Computed values

When Bi migration by the vacancy mechanism in HfB2 (P6/mmm) (on Hf's site, paired with a vacancy of Hf) is calculated with RPBE on r2SCAN geometries (remark: not checked against measurements; may not be converged with the cell's size), the solute–vacancy binding energy (positive = attractive) is 0.45 eV.
We ran PBEsol on r2SCAN geometries on vanadium diffusion via vacancies in Ti2AlN (P63/mmc) (substitutional on the Al site, paired with V_Al) (remark: not checked against measurements) and found that its solute–vacancy binding energy (positive = attractive) is -0.01 eV.
We ran optB86b-vdW on r2SCAN geometries on palladium diffusion via vacancies in NbAl3 (I4/mmm) (substitutional on the Al site, paired with V_Al) (remark: not checked against measurements) and found that its solute–vacancy binding energy (positive = attractive) is -0.23 eV.
When iron diffusion via vacancies in TiB2 (P6/mmm) (substitutional on the Ti site, paired with V_Ti) is calculated with RPBE on r2SCAN geometries (remark: not checked against measurements; may not be converged with the cell's size), the solute–vacancy binding energy (positive = attractive) is 0.08 eV.
When rhodium diffusion via vacancies in TiSi2 (Cmcm) (on the Si site, paired with a V_Si, axes a < c < b) is calculated with optB86b-vdW on r2SCAN geometries (remark: not checked against measurements), the solute–vacancy binding energy (positive = attractive) is -0.18 eV.
When palladium diffusion via vacancies in Ni3Si (Pm-3m) (substitutional on the Ni site, paired with V_Ni) is calculated with PBEsol on r2SCAN geometries (remark: not checked against measurements), the solute–vacancy binding energy (positive = attractive) is 0.20 eV.
We ran optB86b-vdW on r2SCAN geometries on titanium diffusion via vacancies in IrAl (Pm-3m) (substitutional on the Al site, paired with V_Al) (remark: not checked against measurements) and found that its solute–vacancy binding energy (positive = attractive) is 0.06 eV.
When germanium diffusion via vacancies in PtAl2 (Fm-3m) (substitutional on the Al site, paired with V_Al) is calculated with RPBE on r2SCAN geometries (remark: not checked against measurements), the solute–vacancy binding energy (positive = attractive) is 0.16 eV.
We ran r2SCAN on gold diffusion via vacancies in RhSi (Pnma) (at a Si lattice site with a paired Si vacancy, cell axes ordered b < a < c) (remark: not checked against measurements) and found that its solute–vacancy binding energy (positive = attractive) is 0.62 eV.
We ran optB86b-vdW on r2SCAN geometries on rhenium diffusion via vacancies in HfC (Fm-3m) (substitutional on the Hf site, paired with V_Hf) (remark: not checked against measurements) and found that its solute–vacancy binding energy (positive = attractive) is 1.08 eV.
We ran PBEsol on r2SCAN geometries on Nb migration by the vacancy mechanism in CuAl2 (I4/mcm) (on Al's site, paired with a vacancy of Al) (remark: not checked against measurements) and found that its solute–vacancy binding energy (positive = attractive) is 0.93 eV.
We ran PBEsol on r2SCAN geometries on cadmium diffusion via vacancies in WSi2 (I4/mmm) (substitutional on the Si site, paired with V_Si) (remark: not checked against measurements; may not be converged with the cell's size) and found that its solute–vacancy binding energy (positive = attractive) is -0.03 eV.